Task: estimate the r²SCAN-D4//ωB97X-D3(BJ) result for the gas-phase ion-pair formation e⁻ + CF2ClBr → CF2Br⁺ + Cl⁻ + e⁻ (remark: not checked against measurements).
Answer: thermochemical threshold at 0 K 8.15 eV

Task: estimate the ωB97M-V//ωB97X-D3(BJ) result for dissociative electron capture by gaseous SOCl2 to give SCl2⁻ and atomic oxygen (remark: not checked against measurements).
Answer: thermochemical threshold at 0 K 2.36 eV

Q: What does LAK ΔSCF on r²SCAN geometries give for an O atom (bonded to 3 Hf at 2.04 to 2.21 Å; 3.1 Å from the defect's centre; 4.3 Å into the monoclinic HfO2(001) from the electrode's outer plane) at Al on Hf's site (2.8 Å into the monoclinic HfO2(001) from the electrode's outer plane) in a stack of monoclinic HfO2(001) between Ti3AlC(001) electrodes (remark: atoms' shifts narrowly missed their lab check; one small model of the interface; the stack's own moments are left out; the oxide's binding energies are probably too high)?
A: The binding energy of the oxygen 1s core level from the Fermi energy, calibrated using one experimental line is 531.30 eV.

Q: What does ωB97M-V//ωB97X-D3(BJ) give for the gas-phase dissociation SeH(NEtMe)⁻ (in loosely held pieces) → Se(NEtMe)⁻ + H (remark: not checked against measurements)?
A: The dissociation energy D_0 is 1.76 eV.